When CuMgO2 (C2/m) is calculated with r2SCAN meta-GGA, the theoretical density is 5.10 g/cm³, the energy above the lowest-energy combination of other phases is 50 meV atom⁻¹ and the atomisation energy per atom is 4.64 eV atom⁻¹.
We ran r2SCAN+rVV10 on Zn4PF5 (P2_1) and found that its theoretical density is 4.90 g/cm³, its energy above the lowest-energy combination of other phases is 53 meV atom⁻¹ and its atomisation energy per atom is 3.45 eV atom⁻¹.
When Ta9W3Fe14 (R3m) is calculated with r2SCAN meta-GGA, the theoretical density is 13.48 g/cm³, the energy above the lowest-energy combination of other phases is 25 meV atom⁻¹, the atomisation energy per atom is 6.25 eV atom⁻¹ and the electronic density of states at the Fermi level N(EF) is 0.74 per eV per atom.
When Y3HfN4 (Cmmm) is calculated with r2SCAN meta-GGA, the theoretical density is 7.60 g/cm³, the energy above the lowest-energy combination of other phases is 10 meV atom⁻¹, the atomisation energy per atom is 6.70 eV atom⁻¹ and the electronic density of states at the Fermi level N(EF) is 0.14 per eV per atom.
When MnCo2CuInSi (R3m) is calculated with r2SCAN meta-GGA, the theoretical density is 7.85 g/cm³, the energy above the lowest-energy combination of other phases is 135 meV atom⁻¹, the atomisation energy per atom is 4.15 eV atom⁻¹ and the electronic density of states at the Fermi level N(EF) is 0.35 per eV per atom.
We ran r2SCAN meta-GGA on BiTi11N11 (P4/nmm) and found that its theoretical density is 5.94 g/cm³, its energy above the lowest-energy combination of other phases is 53 meV atom⁻¹, its atomisation energy per atom is 6.43 eV atom⁻¹ and its electronic density of states at the Fermi level N(EF) is 0.39 per eV per atom.
When Al2Si2O7 (P-1) is calculated with r2SCAN meta-GGA, the theoretical density is 4.08 g/cm³, the energy above the lowest-energy combination of other phases is 125 meV atom⁻¹ and the atomisation energy per atom is 6.34 eV atom⁻¹. Experimentally, Al2Si2O7 (metakaolinite) has a density of 2.6 g/cm³ (298 K).
When Cu9Ge (P-1) is calculated with r2SCAN meta-GGA, the theoretical density is 9.09 g/cm³, the energy above the lowest-energy combination of other phases is 4 meV atom⁻¹, the atomisation energy per atom is 3.89 eV atom⁻¹ and the electronic density of states at the Fermi level N(EF) is 0.28 per eV per atom.